r2SCAN+rVV10 run on rhombohedral Mg2TiSiO6 (R3, rhombohedral) finished: volume = 9.4 A^3/atom
r2SCAN+rVV10 run on TiSbI (P3m1), at 1 GPa finished: unit-cell parameter a = 3.827 angstrom, unit cell dimension c = 6.528 angstrom, density = 5.948 g/cm^3, mean distance to the closest neighbouring atom = 2.763 angstrom, average Sb-site bond length (3 nearest neighbors) = 2.706 angstrom
PBE run on tetragonal Ca2HfZrO6 (P4/mmm, tetragonal) finished: electron effective mass = 0.50 m_0
TPSS run on AgZn (P4/mmm), +4.5% shear strain between [110] and [001] finished: electronic density of states near the Fermi level (within about 0.2 eV) = 0.243 states/eV per atom, average Fermi velocity = 14.31 10⁵ m/s, elastic strain energy = 6.578 meV/atom, σ_shear = 3.111 GPa
PBEsol run on monoclinic ZrPtS2Te2 (Cm, monoclinic) finished: average Zr-site bond length (6 nearest neighbors) = 2.725 angstrom
SevenNet-0 (machine-learned potential) run on orthorhombic MoPtNi (Imm2, orthorhombic), -1% uniaxial strain along [001] finished: elastic strain energy = 0.575 meV/atom, σ (uniaxial, tension positive) = -1.314 GPa
PET-OMAD-S+D3(BJ) (machine-learned potential) run on HgBrI (P-4m2) finished: bulk modulus B_0 = 21 GPa
GFN1-xTB (tight binding) run on orthorhombic AlB7N8 (Cmm2, orthorhombic), -1.5% uniaxial strain along [100], other dimensions held finished: elastic strain energy = 4.848 meV/atom, σ (uniaxial, tension positive) = -10.30 GPa
PBE run on orthorhombic Sc3AlGaN5 (Imm2, orthorhombic), +0.75% biaxial strain in the (010) plane (remark: doubtful) finished: ε(0) = 173.1
PBE run on MoSTe, sheet, +3% biaxial strain in its plane finished: elastic strain energy = 21.80 meV/atom, average in-plane stress σ_2D (+ tensile, − compressive) = 3.416 N/m
PBE run on SnNbMoSe6 (P3m1) finished: electronic density of states near the Fermi level (within about 0.2 eV) = 0.411 states/eV per atom
r²SCAN run on hexagonal WO3 (P6/mmm, hexagonal) finished: computed minimum direct band gap = 1.678 eV; vs experiment: WO3 (P21/c): smallest direct gap = 3.5 eV (direct optical gap, photoelectrochemical)